Calculated properties

According to LDA, Ga3BP4 (P-43m) (remark: doubtful: it includes the strain energy of another functional's geometry) has a BP–GaP mixing energy (F-43m endmembers as reference) of 132.0 meV atom⁻¹.